Calculated properties

At the DFT-r2SCAN level, a titanium atom occupying a zinc lattice site (TiZn) (site 2 of 2) in 4H-ZnS (1 in 16) shows a total spin magnetic moment of the cell of 2 Bohr magnetons and a largest local magnetic moment (spin contribution) of 1.479 Bohr magnetons.
According to DFT-HSE06, SrCaAuAsO6 (Cm) has an E_f of -1.75 eV per atom.
According to DFT-r2SCAN, neutral hydrogen at an interstitial site (H_i) in Hf2ZrPd9 (P4/mmm, #123) (24-atom cell) (remark: doubtful: the average over energy may be far from the value at the Fermi level itself, and can even change the other way) has a near-Fermi-level density of states (DOS, window half-width ≈ 0.4 eV) of 0.278 states/eV per atom.
At the PET-OMAD-S (machine-learned potential) level, Mo substituting for Nb in NbS (P3m1) (1 in 18) shows a substitution energy E_sub of 1.26 eV.